{"compound": "WMoSe₄", "space_group": "Pmmn, #59", "system": "two-dimensional (2D) nanosheet, layer count 1", "method": "PBE0@PBE", "CBM depth below vacuum [eV]": 2.99}
{"compound": "rock-salt ZnO", "space_group": "Fm-3m", "system": "(001) surface, 10.7 Å film", "measured": "ZnO (P63mc): electron affinity 4.2 eV", "method": "MS2", "CBM depth below vacuum [eV]": 4.32}